| compound | symmetry | case | theory | remark | result |
|---|---|---|---|---|---|
| Ba2AgCu3As4 | P-4m2 | neutral As vacancy (site 1 of 3), 30-atom cell | r²SCAN | - | mean outward shift of the defect site's first shell of neighbours 0.176 Å; largest shift of a host atom 0.184 Å |
| Cu7 Rh1 | No. 225 | neutral N in an interstitial position, 32-atom cell, Rh-rich | TM | doubtful: it includes the strain energy of another functional's geometry | defect formation energy 1.7 eV |
| Lu1 Ni1 | No. 62 | (010)-oriented surface, 8.0 Å film | HSE06 | - | calculated band gap 0.0 eV |
| WMo5Ir4Pt2 | Pmm2 | neutral Pt-on-Mo antisite (site 3 of 5), 48-atom cell | MS-B86bl | - | density of states within about 0.4 eV of the Fermi level 0.594 states/eV per atom |